RuCu2Al6 (space group P-3m1), (10-11) surface, 9.9 Å film by PBEsol => surface formation energy 1.67 J/m²
hexagonal Al3Hf3NiPt2 (space group P-62m) by OFR2 => average DOS within approximately ±0.4 eV of the Fermi level 0.349 states/eV per atom
Ni2O4Si spinel, Ti replacing Si (Ti_Si), 1/4 substitution by vdW-DF2 => net spin magnetisation per cell 16 μ_B, highest spin moment of any atom 1.574 μ_B
rhombohedral NiSSe (space group R-3m) by r2SCAN+rVV10 => average DOS within approximately ±0.2 eV of the Fermi level 0.434 states/eV per atom
NiCu (space group C2/m), (001) surface, 4.2 Å film by vdW-DF-cx => net magnetization 0.19 μB/atom
hexagonal CuSiY (space group P63/mmc), Ge replacing Si (Ge_Si), 1/8 substitution by r²SCAN => unit-cell edge length a 4.107 Å, length of lattice vector c 7.672 Å, mean distance between the dopant and its 3 nearest neighbours 2.415 Å, change in cell volume per atom 0.330 %
orthorhombic As2Ga3In3P4 (space group Pmm2), neutral In vacancy (V_In) (next to 4 P), 24 atoms per supercell, pure elements as reference by r2SCAN+D3(BJ) => E_form 4.66 eV
AuAsO4 (space group C2/c) by PBEsol+D3(BJ) => conduction-band effective mass 1.95 m_e